First-principles data

HSE06 gives a Zr-site vacancy in monoclinic ZrO$_{2}$ (No. 14) (charge -3, spin 1/2, about C1 symmetry, nucleus: Zr with 7 O at 1.92 to 2.32 Å, 2.12 Å from the atom with the most spin) (remark: this charge is never the stable one; the isotropic part is numerically unsure by about 3 MHz; the isotropic part lacks core polarization) an isotropic ⁹¹Zr hyperfine coupling a of 10.7 MHz.

DD-PBE0 on HSE06 geometries predicts that Al on Zr's site next to a vacancy of O in HfZrO4 (Pc) (polar orthorhombic phase, Hf and Zr in alternate (001) planes, charge +2, spin 1/2, on the O site with 2 Hf and 2 Zr at a mean 2.19 Å, about C1 symmetry, nucleus: Zr with 7 O at 2.04 to 2.29 Å, 3.69 Å from the atom with the most spin) (remark: the isotropic part is numerically unsure by about 3 MHz; the isotropic part lacks core polarization) has an isotropic ⁹¹Zr hyperfine coupling a of 3.29 MHz.